DFT results

TiSi (titanium monosilicide) (Pnma), random distribution of F on the Si sublattice, 6.2 per 100 lattice sites, or 12% of the Si sites
functional: PBEsol
remark: many defects may have changed form on relaxing
typical F–F nearest-neighbor distance: 3.22 Å
typical interatomic distance from fluorine to the closest silicon atom: 2.89 Å
typical interatomic distance from fluorine to the closest titanium atom: 1.98 Å
typical Si–Si nearest-neighbor distance: 2.38 Å
typical interatomic distance from silicon to the closest titanium atom: 2.53 Å
typical Ti–Ti nearest-neighbor distance: 3.12 Å